SnMg2 (C1) with Mg richness of 0.7 was studied in PBE surface energies in the Wulff construction, where its percentage of {100} facets equals 0.000 %.
Within PBE surface energies in the Wulff construction, Cu3Au-type Ir3V at V richness 0.89 is found to have a percentage of {100} facets of 13.8 % and a contribution of the dominant facets to the total surface area of 55.5 %.
TiN (B1) with N richness of 0.98 was studied in PBE surface energies in the Wulff construction, where its percentage of {100} facets equals 19.5 %.
NiAl (B2) with Al richness of 0.35 was studied in Quantum ESPRESSO (PBE, unrelaxed), where its percentage of {100} facets equals 1.33 % and its work function (mean) equals 4.88 eV.
Within PBE surface energies in the Wulff construction, RuAl (B2) with Al richness of 1 is found to have a percentage of {100} facets of 90.1 %.
fcc Al was studied in PBE surface energies in the Wulff construction, where its percentage of {100} facets equals 15.2 % and its contribution of the dominant facets to the total surface area equals 52.7 %.
ScRh (B2) at Rh richness 1 was studied in PBE surface energies in the Wulff construction, where its percentage of {100} facets equals 3.08 % and its contribution of the dominant facets to the total surface area equals 50.4 %.
AuIn2 (C1) with In richness of 0.8 was studied in PBE surface energies in the Wulff construction, where its percentage of {100} facets equals 12.4 %.
Al3Ti (L12) at Ti richness 1 was studied in PBE surface energies in the Wulff construction, where its percentage of {100} facets equals 5.13 %.
PtAl2 (C1) with Al richness of 1 was studied in Quantum ESPRESSO (PBE, unrelaxed), where its percentage of {100} facets equals 18.1 % and its work function (mean) equals 4.22 eV.
Cu3Au-type Al3Sc at Sc richness 0.56 was studied in our DFT code (PBE, five facets), where its percentage of {100} facets equals 28.3 %, its contribution of the dominant facets to the total surface area equals 51.4 %, its work function (mean) equals 4.05 eV and its surface stress (mean) equals 1.28 N/m.
Within PBE surface energies in the Wulff construction, ScAg (B2) at Ag richness 0.1 is found to have a percentage of {100} facets of 10.6 %.